First-principles data

Compound & Space group & Case & Functional & Remark & Result \\
\hline
4H-silicon carbide & - & P-for-C substitution adjacent to a C self-interstitial, hexagonal C site, spin moment 0 μB in charge state +3 and 1 μB in charge state +2, metastable in charge state +2 & DFT-HSE06 & it has rearranged away from the named sites; the pair isn't bound at some charges; such values missed their lab check & emission linewidth at 0 K for electron capture by the +3 charge state 0.36 eV; photoluminescence linewidth at 0 K for recombination of a valence-band hole with the defect in charge state +2 0.52 eV \\
V_O defect in the interface region of a-La$_{2}$O$_{3}$ on a-HfO$_{2}$ & - & 1.2 Å into the amorphous La2O3 from interface 1, total charge +1, reaction: H in the O vacancy → the vacancy + H on a nearby anion & HSE06 + transition-state theory with a kT/h prefactor & one path at one site in one model; an end point may not be fully relaxed; may include a change elsewhere in the stack; not checked against measurements & log10 of the ZPE-corrected reverse rate constant in s⁻¹ at 125 °C 10.2; log10 of the ZPE-corrected reverse rate constant in s⁻¹ at 400 °C 11.6 \\
NbN (niobium nitride) & P$\bar{6}$m2, no. 187 & In diffusion via vacancies, substituting for N, as a complex with a vacant N site & RPBE on r²SCAN geometries & not checked against measurements; activation energies built on it missed their lab check & barrier to migration parallel to the (001) plane 2.99 eV; upper limit on the migration energy for diffusion in all three dimensions 3.97 eV; maximum saddle-point energy of the dopant-moving jumps, with the lowest dopant–vacancy pair as zero 1.86 eV \\
amorphous indium zinc oxide with an atomic In:Zn ratio of 1:3 & - & Zn atom (bonded to 4 O; 3.89 Å from the defect) at interstitial H (charge -1; as H on metal; nearest metals Zn at 1.6 Å, Zn at 1.7 Å, In at 3.0 Å, Zn at 3.0 Å and In at 3.1 Å) & DFT-r2SCAN & such values missed their lab check; a learned potential made the glass; the structure isn't a minimum in HSE06; usually not the lowest form at this charge & ⁶⁷Zn NQCC (C_Q) -17.5 MHz; electric-field-gradient (EFG) asymmetry η 0.56 \\
transition state in the aqueous cleavage of the Si-O bond of Si(CH=CH2)(CH3)2-OSiH3 (a cluster model of a silylated oxide or low-k film) by H3PO4 & - & 3 further explicit waters, etchant at 1 mol/L, direct path with no adduct; at this point: Si-O forms, Si-O breaks and 3 H transfers & ωB97M-V/SMD//B3LYP-D4 & - & Si–O(leaving group) Wiberg bond index 0.44; IAO net charge q(Si) of the central atom 1.48 e; leaving O atom charge (IAO) -0.93 e; forming-bond Si–O Wiberg index 0.28 \\
amorphous indium gallium oxide with an atomic In:Ga ratio of 1:1 & - & O atom (bonded to 2 In and 2 Ga; to 1 In and 2 Ga without the defect; 3.00 Å from the defect) at an O vacancy with one H 2.1 Å away (charge -1; as H on metal; the missing O was bonded to 2 In and 1 Ga; the metals nearest to the vacant site are Ga at 1.6 Å, In at 2.0 Å, In at 2.2 Å, In at 3.7 Å and Ga at 3.7 Å) & LAK on r²SCAN geometries & such values missed their lab check; a learned potential made the glass; it may ionize in a larger cell; metals trap two of the electrons, and in HSE06 such forms are almost never as stable as charge +1 & ¹⁷O quadrupolar coupling constant C_Q 3.36 MHz \\
c-boron arsenide & - & interstitial Ag atom & DD-RSH-CAM + a hydrogenic model with r²SCAN's band mass & a lower state may be missing; less sure for a partly filled d or f shell; this method missed its lab check & E(+/0) - E$_{VBM}$ 1.75 eV; E$_{CBM}$ - E(+/0) 0.05 eV \\
MgO (magnesium oxide) & - & Sc-for-Mg substitution adjacent to a Mg monovacancy, charge +1, spin 1, about C2v symmetry, nucleus: Mg with 6 O at 2.06 to 2.12 Å, 2.12 Å from the atom with the most spin & r²SCAN on HSE06 geometries & HSE06, which gave the structure, may spread the hole too far; the isotropic part lacks core polarization & ²⁵Mg Fermi contact term a$_{iso}$ 1.73 MHz; ²⁵Mg axial hyperfine parameter b (A∥ = a + 2b) 0.06 MHz \\
monoclinic ZrO2 & P21/c & Al on Zr's site next to Cl on O's site, charge 0, on the O site with 3 Zr at 2.05 to 2.16 Å, atom: Cl with 1 Al at 2.30 Å, 2 Zr at 2.50 to 2.53 Å and 7 O at 2.71 to 2.96 Å, part of the defect & PBEsol ΔSCF on r²SCAN geometries & such values missed their lab check, which had only other elements & ΔE$_{B}$(Cl 2p) relative to Cl_O (q = +1) -0.38 eV \\
S_O near the a-HfO$_{2}$/monolayer MoS$_{2}$ interface & - & 5.5 Å from interface 2 in a-HfO$_{2}$, coordinated by 3 Hf & HSE06+D3(BJ) & one site in one model; a metastable level; not converged with the cell's size; its depth differs with its charge; this method missed its lab check & CTL (+4/+3) referenced to the VBM of single-layer MoS$_{2}$ 1.93 eV; ε(+4/+3) below the CBM of monolayer MoS$_{2}$ 0.19 eV; +4/+3 trap level above the valence band edge of amorphous HfO$_{2}$ 2.80 eV; energy from the +4/+3 transition level up to the amorphous HfO$_{2}$ CBM 2.75 eV; CTL (+3/+2) referenced to the VBM of single-layer MoS$_{2}$ 0.74 eV; ε(+3/+2) below the CBM of monolayer MoS$_{2}$ 1.38 eV \\
amorphous indium zinc oxide with an atomic In:Zn ratio of 5:1 & - & In atom (bonded to 5 O at 2.09 to 2.18 Å), no defects, quench #3 & HSE06 on r²SCAN geometries & such values missed their lab check, which had only other elements; a learned potential made the glass & ¹¹⁵In NQCC (C_Q) 224 MHz \\
amorphous indium zinc oxide with an atomic In:Zn ratio of 2:1 & - & O atom (bonded to 3 In and 1 Zn; 3.46 Å from the defect) at interstitial H (charge -1; as a hydroxyl; nearest metals Zn at 2.4 Å, In at 2.5 Å, Zn at 2.8 Å, Zn at 2.8 Å and Zn at 2.9 Å) & DFT-r2SCAN & such values missed their lab check; a learned potential made the glass; it may ionize in a larger cell; metals trap two of the electrons, and in HSE06 such forms are almost never as stable as charge +1; includes a lasting rearrangement of the glass & ¹⁷O quadrupolar coupling constant C_Q -2.47 MHz; electric-field-gradient (EFG) asymmetry η 0.46 \\